Pd8CuGe2 (Immm) by r²SCAN → calculated band gap 0.00 eV
KNaCdSnS$_{4}$(100) (I-4), 13.9 Å film by SCAN+rVV10 → ionization energy 6.21 eV
CoNiB (Fdd2) by GGA-PBEsol → density of states within about 0.4 eV of the Fermi level 0.888 states/eV per atom, shear modulus (Hill average) 86.16 GPa, Young's modulus (Hill average) 232.2 GPa, Poisson's ratio (Hill average) 0.348, longitudinal speed of sound in a polycrystal 6.871 km/s, transverse speed of sound in a polycrystal 3.320 km/s
ordered Ge$_{1.5}$SnSi$_{0.5}$N$_{4}$ (Pm), Sb at the Sn position (Sb$_{Sn}$) (site 1 of 2), 1 in 4 by r²SCAN → net spin moment of the cell 0.999 μB, largest spin moment on one atom 0.264 μB
CsNaPo(100) (P4/nmm), 5.4 Å film by PET-MAD-S 1.6 (machine-learned potential) → surface energy 0.25 J/m²
SrCa$_{2}$Au (Pnma) by r²SCAN → formation energy -0.48 eV per atom
ZrNb$_{4}$Mn$_{5}$(110) (P4/mmm), 8.6 Å film by GGA-PBEsol → surface energy 2.70 J/m²
SrAgCu$_{2}$Sb$_{2}$ (P-3m1) by r²SCAN → lattice constant a 4.415 Å, lattice constant c 7.872 Å